First-principles data

* Pd6Ag5Al (Cmmm): r2SCAN ε2 at 3 eV excluding the intraband (Drude) term 8.7, ε2 at 5 eV excluding the intraband (Drude) term 4.5
* KCeCu2P2 (P-3m1): r2SCAN ε2 at 3 eV excluding the intraband (Drude) term 9.3, ε2 at 5 eV excluding the intraband (Drude) term 5.9
* CuAuZn4 (C2/m): r2SCAN ε2 at 3 eV excluding the intraband (Drude) term 9.3, ε2 at 5 eV excluding the intraband (Drude) term 4.4
* Y3Ir3In2Sn (Amm2): r2SCAN ε2 at 3 eV excluding the intraband (Drude) term 16, ε2 at 5 eV excluding the intraband (Drude) term 9.0
* Hf3Zn11 (Immm): r2SCAN ε2 at 0.5 eV excluding the intraband (Drude) term 69, ε2 at 0.75 eV excluding the intraband (Drude) term 49, ε2 at 1 eV excluding the intraband (Drude) term 39, ε2 at 1.25 eV excluding the intraband (Drude) term 31, ε2 at 1.5 eV excluding the intraband (Drude) term 22, ε2 at 2 eV excluding the intraband (Drude) term 19
* HfOsSi (P-62m): r2SCAN ε2 at 0.5 eV excluding the intraband (Drude) term 19, ε2 at 0.75 eV excluding the intraband (Drude) term 25, ε2 at 1 eV excluding the intraband (Drude) term 29, ε2 at 1.25 eV excluding the intraband (Drude) term 21, ε2 at 1.5 eV excluding the intraband (Drude) term 16, ε2 at 2 eV excluding the intraband (Drude) term 11
* LaCo2Cu (R-3m): r2SCAN ε2 at 0.5 eV excluding the intraband (Drude) term 71, ε2 at 0.75 eV excluding the intraband (Drude) term 43, ε2 at 1 eV excluding the intraband (Drude) term 33, ε2 at 1.25 eV excluding the intraband (Drude) term 35, ε2 at 1.5 eV excluding the intraband (Drude) term 29, ε2 at 2 eV excluding the intraband (Drude) term 21
* Y2Au3Al (Fmmm): r2SCAN ε2 at 0.5 eV excluding the intraband (Drude) term 60, ε2 at 0.75 eV excluding the intraband (Drude) term 56, ε2 at 1 eV excluding the intraband (Drude) term 34, ε2 at 1.25 eV excluding the intraband (Drude) term 21, ε2 at 1.5 eV excluding the intraband (Drude) term 14, ε2 at 2 eV excluding the intraband (Drude) term 11